Computed values

Calculations on the reaction SiH2Cl2(g) + H* → SiH2Cl* + HCl(g) (exchange with a surface group; the molecule's Cl atom bonds to the surface group's H atom, and the rest of the molecule stays on the surface) at a surface N adatom on 2×2-reconstructed GaN(0001) surface with N adatoms and H coverage (surface cell area 1.05 nm²) with r2SCAN+rVV10 (remark: the saddle covers only a later part of the step; the saddle may be that of another motion) yield a Cl-H distance at the transition state (a bond that the reaction forms) of 1.30 Å, a Si-Cl distance at the transition state (a bond that the reaction breaks) of 3.76 Å, a N-H distance at the transition state (a bond that the reaction breaks) of 2.52 Å and a lower bound on the transition state's imaginary frequency of 255 cm-1.
Calculations on the Nb–H complex (Nb_Zr–H_i) in monoclinic zirconium dioxide in P21/c, no. 14 (charge +1, spin 1/2, about C1 symmetry, nucleus: O with 1 Nb at 2.15 Å and 3 Zr at 2.17 to 2.28 Å, 2.15 Å from the atom with the most spin) with r2SCAN on HSE06 geometries yield a quadrupole coupling eQVzz/h of ¹⁷O of 1.07 MHz and a net spin on the atom (in its Voronoi cell) of 0.021 electrons.
Calculations on the reaction Al-O + HCl → Al-Cl + H-O of one molecule with one Al-O bond in amorphous Al2SiO5 network (for cleavage of one 1.7 Å bond chosen for its low transition- and final-state energies, with attack on Al bound to 4 O and the leaving O bridging 2 Al at 126°) with r2SCAN+rVV10 (remark: a learned potential made the glass; other bonds change too; the molecule falls apart with no barrier; the attacked bond doesn't fully break) yield a zero-point correction to the reaction energy (from the free gas and the empty glass) of 0.17 eV.
With binary-encounter-Bethe (BEB) theory on Hartree-Fock orbitals with an ωB97M-V threshold, we obtain for gaseous Ru(C2H4) (name: (ethylene)ruthenium) (remark: not checked against measurements) a total electron-impact ionization cross section at 8 eV of 0.136 Å², a total electron-impact ionization cross section at 10 eV of 0.888 Å² and a total electron-impact ionization cross section at 12 eV of 1.98 Å².
With r2SCAN+rVV10, we obtain for a neutral S atom on Ge's site in clean Ge(001)-2x1 with its in-plane lattice constant changed by −3.0% (surface cell area 1.20 nm²) (remark: this method missed its lab check; includes a rearrangement of the surface; the dopant has lost some of that site's bonds) a segregation energy from the ninth atomic layer to the third atomic layer (between the dimer rows) (negative if favourable) of -0.65 eV and a segregation energy from the ninth atomic layer to the fourth atomic layer (under a dimer row) (negative if favourable) of -1.11 eV.
With HSE06 on r2SCAN geometries, we obtain for a Ga atom (bonded to 4 O; 3.63 Å from the defect) at an O vacancy (charge 0; the missing O was bonded to 1 In and 2 Ga; nearest metals In at 1.7 Å, Ga at 1.8 Å, Ga at 2.8 Å, Ga at 3.1 Å and In at 3.3 Å) in amorphous indium gallium oxide with an atomic In:Ga ratio of 1:2 (remark: such values missed their lab check; a learned potential made the glass; includes a lasting rearrangement of the glass) a quadrupole coupling C_Q of ⁷¹Ga of 18.8 MHz.
Calculations on Sn on Ga's site near the interface of amorphous HfO2 on amorphous InGa3Zn2O8 (1.2 Å into the amorphous InGa3Zn2O8 from interface 1) with HSE (remark: one site in one model; shallow levels aren't counted; includes a wider rearrangement of the stack) yield a stable charge across the gap of amorphous InGa3Zn2O8 of 1 e.
Calculations on bond-breaking attack by aqueous F⁻, with NH4⁺ present, on the Si–O bond of the low-k SiOCH model cluster Si(CH3)(OH)2–OSi(OH)3 (3 more waters included explicitly, 1 mol dm⁻³ etchant with its components already associated, proceeds associatively) with PBE0-D3(BJ)/SMD//B3LYP-D4 (remark: this method missed its lab check) yield a Gibbs energy barrier at 25 °C (largest rise from the reactants or any minimum reached first) of 63.8 kJ/mol and a log10 of the Eyring rate per bond in s⁻¹ (25 °C, 1 mol/L of preassociated etchant) of 1.6.
With r2SCAN+rVV10, we obtain for the band of the O-H stretch of hydrogen-bonded OH bonded to Si (the lower in wavenumber of 2 such; one mode per cell) at the reacting site after the step Mg-O-H* + Hf(NMe2)4 → Mg-O-Hf(NMe2)3* + HNMe2 (earlier: MgCp2 binds at O-H and loses Cp as CpH, then H2O replaces the grafted group's Cp with OH, releasing CpH) on (101)-oriented alpha-cristobalite SiO2 with 4.9 Q3 Si-OH surface sites per nm² (1.6 nm² supercell) (remark: not checked against measurements; the product may have lower forms) an infrared intensity (per cell, field normal to the surface) of 990 km/mol.
Calculations on P substituting for Al at the coincidence interface of Al-terminated θ-CuAl2(001) with Ti(0001) (solute coverage 1 atom per 1.08 nm², 3:15 coincidence cell, 15° rotation, Ti strained 0.1% and -3.6%) with r²SCAN (remark: this method missed its lab check; an idealized interface, with no sites tried inside the Ti; the partner has distorted; may depend strongly on the coverage; the host has moments that may be an artifact; the interface was relaxed in a higher electronic state; the conductor would break within itself first; the fracture surfaces are metastable) yield a Rice-Wang change in the work of separation per solute atom (negative if embrittling) (solute on the Ti fracture surface) of -0.99 eV and a change in the work of separation per area (solute on the Ti fracture surface) of -0.15 J/m².
Calculations on a Ga atom (bonded to 4 O; 3.19 Å from the defect) at an O vacancy (charge +2; the missing O was bonded to 2 Ga and 1 Zn; nearest metals Ga at 2.0 Å, Ga at 2.1 Å, Zn at 2.1 Å, Ga at 2.2 Å and Ga at 3.2 Å) in amorphous gallium zinc oxide with an atomic Ga:Zn ratio of 1:1 with LAK on r2SCAN geometries (remark: such values missed their lab check; a learned potential made the glass; includes a lasting rearrangement of the glass) yield a quadrupole coupling C_Q of ⁷¹Ga of 20.4 MHz.
With HSE, we obtain for the Mg–H complex (Mg_Al–H_i) in w-aluminum nitride (charge -1, spin 1/2, about Cs symmetry, nucleus: N with 4 Al at 1.89 to 1.92 Å, 2.32 Å from the atom with the most spin) (remark: this charge is never the stable one) a principal ¹⁴N hyperfine value (smallest in size) of 5.83 MHz, a principal ¹⁴N hyperfine value (middle in size) of 5.89 MHz, a principal ¹⁴N hyperfine value (largest in size) of 14.7 MHz and a core-polarization part of the isotropic ¹⁴N hyperfine coupling of -2.60 MHz.
With RPBE, we obtain for the Sn–vacancy complex (Sn_Ag–V_Ag) in face-centered cubic elemental silver (most stable configuration on the diffusion path) (remark: a rival form or path lies close; the same calculation in PBEsol missed its lab check) a lowest principal value of the elastic dipole (positive if it expands the crystal) of 0.3 eV, a middle principal value of the elastic dipole (positive if it expands the crystal) of 0.5 eV and a highest principal value of the elastic dipole (positive if it expands the crystal) of 0.7 eV.
Calculations on the Y–Zr complex (Y_La–Zr_La) in A-lanthana (charge 0, spin 1/2, about Cs symmetry, nucleus: Y with 6 O at 2.25 to 2.41 Å, part of the defect, 3.95 Å from the atom with the most spin) with DD-PBE0 on HSE06 geometries (remark: this charge is never the stable one; the isotropic part lacks core polarization) yield an isotropic ⁸⁹Y hyperfine coupling a of -6.34 MHz and an axial ⁸⁹Y hyperfine coupling b (A∥ = a + 2b) of -0.25 MHz.
Calculations on the surface reaction CH3CC_ads → CH2CC_ads + H_ads on HfN(100), Hf/N termination with optB88-vdW//rev-vdW-DF2 (remark: not checked against measurements) yield a reaction energy (each species adsorbed separately) of -0.20 eV.
Calculations on the reaction N(g) → N(surface) on N/CoSi2(111) (Si-Co-Si trilayer termination) at 8.2 N nm⁻², from the clean surface (surface unit cell of 1.10 nm²) with RPBE//r2SCAN+rVV10 (remark: not checked against measurements; a rebuilt layer, which a real surface needn't reach) yield a mean reaction energy (from zero up to this coverage) of -5.55 eV.
With optB88-vdW//rev-vdW-DF2, we obtain for the reaction ZrCpCl3* + SiI3* → ZrCpCl2* + SiClI3* on Si-terminated ZrSi2(021) (axes c < a < b) (remark: the same calculation in rev-vdW-DF2 missed its lab check; the saddle has no imaginary mode on a rigid slab; close to its periodic image, so may depend on the cell's size; a lower path, on which other bonds change too, may exist) an activation barrier from the separately adsorbed reactants of 1.03 eV.
Calculations on the C–C complex (C_O–C_O) in ferroelectric orthorhombic hafnia (charge +2, at a 4-fold site of O, C1 symmetry, local vibrational mode: the only one, mainly a stretch of C-C) with RPBE at r2SCAN's lattice (remark: its lab check passed, but had no case like this) yield a harmonic wavenumber of 1804 cm-1.
With r²SCAN, we obtain for polar orthorhombic (Pca21) HfO2 with La on 6.25% of the cation sites and compensating vacancies on 1.56% of the O sites, with the dopants filling adjacent cation planes in turn, normal to the polar phase's c axis (stress-free, Hf30La2O63 cell) a mean static permittivity (at fixed strain) of 22.8, a static permittivity along the long axis a (at fixed strain) of 20.2, a static permittivity along b (at fixed strain) of 24.1 and a static permittivity along the polar axis c (at fixed strain) of 24.0.
With HSE, we obtain for an O vacancy–F complex in the interface region of Al2O3 on the As-terminated (001) surface of In0.5Ga0.5As (in amorphous Al2O3, 5.2 Å from interface 1, where the upper (001) face of In0.5Ga0.5As, terminated by As, meets Al2O3) (remark: one site in one model) a net spin moment (charge state +1) of 0.00 μB, a length of the F atom's shortest bond, to Al (charge state +1) of 1.804 Å and an intrinsic atomic orbital (IAO) charge of the F atom (charge state +1) of -0.51 e.
Calculations on an O atom (bonded to 1 Ga and 3 Zn; 2.86 Å from the defect) at an O vacancy holding two H (charge 0; as two H on metals; the missing O was bonded to 1 Ga and 3 Zn; nearest metals Ga at 1.8 Å, Zn at 2.1 Å, Zn at 2.2 Å, Zn at 3.1 Å and Zn at 3.2 Å) in amorphous gallium zinc oxide with an atomic Ga:Zn ratio of 1:2 with r²SCAN (remark: such values missed their lab check; a learned potential made the glass; includes a lasting rearrangement of the glass) yield a quadrupole coupling C_Q of ¹⁷O of -2.90 MHz and a field-gradient asymmetry η of 0.77.
Calculations on the aqueous cleavage of the Ti-O bond of Ti(OH)3-OTi(OH)3 (a cluster model of TiO2) by HBr (3 further explicit waters, etchant at 1 mol/L, its parts already together, a path on which the metal first binds the new group) with r2SCAN-D4/SMD//B3LYP-D4 (remark: this method missed its lab check; rough, as its top isn't a saddle; the metal has fewer neighbors than in many solids, so may react far more easily than its film; the metal may hold too few waters; ωB97M-V's barriers on metals are below measured ones; forms with a further bridge, which can be much lower, were left out) yield a log10 of the Eyring rate per bond in s⁻¹ (25 °C, 1 mol/L of preassociated etchant) of 3.2.
Calculations on the F-43m ZnTe host with aluminum incorporated at 3.12% of the zinc lattice positions (5.6×10²⁰ cm⁻³) (ordered neutral dopants, r2SCAN+rVV10 lattice parameters of the pristine host, spin-orbit coupling neglected) with r²SCAN (remark: not checked against measurements) yield a band velocity relative to the undoped band's (corrected for the array's band folding, at the Fermi surface) of 0.98, a spectral weight kept by the unfolded band (at the Fermi surface) of 96 %, a share of the band on Al (at the Fermi surface) of 7.4 % and a share of the band on the replaced atom before doping (at the Fermi surface) of 1.7 %.
With r2SCAN+rVV10, we obtain for a shorted capacitor of tetragonal (P4mm) BaTiO3 (001) on SrO-ended SrRuO3(001) and under TiN(001) (17 cation planes thick, ending in TiO2, cubic perovskite SrRuO3 and rock-salt TiN strained to fit the film, abrupt single-domain model, polarized away from the top interface, reached by spontaneous reversal from the opposite polarity, planes counted from the interface that the polarization points away from) (remark: not checked against measurements; the top electrode is strained by up to 6.1%) an out-of-plane polar cation-anion offset in cation plane 1 of 0.15 Å, an out-of-plane polar cation-anion offset in cation plane 2 of 0.13 Å, an out-of-plane polar cation-anion offset in cation plane 3 of 0.15 Å, an out-of-plane polar cation-anion offset in cation plane 4 of 0.14 Å, an out-of-plane polar cation-anion offset in cation plane 5 of 0.15 Å and an out-of-plane polar cation-anion offset in cation plane 6 of 0.13 Å.
Calculations on Cd-substituted wurtzite ZnO (8.33% cation-site substitution) ((0001) film, -2% biaxial strain, one Zn44Cd4O48 SQS, lowest-barrier unconstrained switching path found, 48 f.u.) with GGA-PBEsol (remark: not checked against measurements) yield a switching barrier of 63.3 meV per formula unit.
Calculations on the aqueous cleavage of the Si-N bond of Si(OPO(OH)2)(OH)2-NHSiH3 (a cluster model of nitride in phosphoric acid) by H2F3⁻ (microsolvated by 3 extra waters, 1 mol/L etchant, associative route) with PBE0-D3(BJ)/SMD//B3LYP-D4 (remark: this method missed its lab check) yield a Gibbs energy of the reactant complex relative to the separated reactants (25 °C) of -25.6 kJ/mol, a Gibbs energy of the first transition state relative to the separated reactants (Si-F forms and H transfer, 25 °C) of 2.8 kJ/mol, a Gibbs energy of the intermediate relative to the separated reactants (adduct, 25 °C) of -46.1 kJ/mol, a Gibbs energy of the second transition state relative to the separated reactants (Si-N breaks, 25 °C) of -40.3 kJ/mol and a Gibbs energy of the product complex relative to the separated reactants (25 °C) of -93.3 kJ/mol.
Calculations on Be at the Al position (Be_Al) in α-aluminum oxide in R-3c, no. 167 (total magnetic moment 1 μB for q = 0 and 0 μB for q = -1) with DD-r2SCAN yield a mass-weighted displacement ΔQ between the charge states (0/-1) of 1.62 amu^½ Å and a largest displacement of an atom between the charge states (0/-1) of 0.16 Å.
With r2SCAN with HSE06 band edges + a polaron self-interaction correction, we obtain for Na at the Al position (Na_Al) in ordered In0.5Al0.5P in P-4m2, no. 115 (growth conditions chosen to minimise the dopant's formation energy, chemical potentials of -0.73 eV (Na) and -1.21 eV (Al) referenced to the elements) (remark: not checked against measurements) a formation energy with Fermi level at valence band top (charge -1) of 3.36 eV.
Calculations on a freestanding 3.03 nm (10-10) film of WC (tungsten carbide) in P-6m2, no. 187 (thickness: 24 atomic layers, surfaces: nonequivalent, top termination: C) with PBEsol on rescaled r2SCAN geometries (remark: functionals differ widely on its moments) yield a largest atomic magnetic moment of 0.00 μB.
With LDA, we obtain for tetragonal (P42/nmc) Hf0.5Zr0.5O2 with Sc on 12.5% of the cation sites and W on 6.25% of the cation sites (stress-free, one quasi-random Hf13Zr13Sc4W2O64 cell) (remark: the same calculation in r2SCAN+rVV10 missed its lab check; the tetragonal cell is distorted, and is tetragonal only on average) an energy relative to the polar Pca21 phase of 10.8 meV per formula unit.
Calculations on a Cl atom (in Cl3Si; bonded to Si, and to Zn of the surface; Cl-Si 2.17 Å, Cl-surface Zn 2.42 Å) of the adsorbed product of the step Si2Cl6 → SiCl3* + SiCl3* (SiCl3 = trichlorosilyl) on clean wz-ZnO(10-10) surface (surface coverage 0.75 nm⁻²) with HSE06 ΔSCF on r2SCAN+rVV10 geometries (remark: its lab check passed, but had no case like this; the product may have lower forms) yield a core-level Cl 2p3/2 binding energy (from the vacuum level of the adsorbate-free surface, calibrated to one measured line) of 204.83 eV.
With r2SCAN on r2SCAN+rVV10 geometries, we obtain for the adsorbed product of the step WF6 → WF5* + F* on clean GaAs(110) (surface coverage 0.74 nm⁻²) (remark: the product may have lower forms) a shift of the vacuum level by the adsorbate (relative to the adsorbate-free surface) of 0.59 eV.